First-principles data

Within r²SCAN+D3(BJ), S substituting for Se (site 1 of 3) in nevskite (BiSe) (space group P-3m1) (1 in 18) is found to have a unit cell dimension a of 4.204 Å, a unit cell dimension c of 23.38 Å, an average distance from the dopant site to its 3 nearest neighbors of 2.764 Å and a volume change per atom of -0.445 %.
Within DFT (LDA), a Bi dopant on a Si site in edgarbaileyite (Hg₆Si₂O₇) (site fraction 1/4) (remark: doubtful: it includes the strain energy of another functional's geometry) is found to have a substitution energy of 8.5 eV.
HfScW2VMo (space group Cm) was studied in AM05, where its density of electronic states g(E) within roughly 0.4 eV on either side of the Fermi level equals 1.178 states/eV per atom.
Within DFT (PBE), Al2 La1 O6 Sc1 (space group P-3m1, trigonal) is found to have a cell volume per atom of 12 Å3/atom.